Calculated properties

rock-salt zirconium nitride by DFT-r2SCAN (remark: without LO-TO splitting) -> highest-frequency Γ mode without LO–TO splitting 483 cm-1
ZrTi3O8 (P1), +1% biaxial strain in the (001) plane by rigid-ion Morse (force field) (remark: doubtful) -> cell volume per atom 12.3 Å³ per atom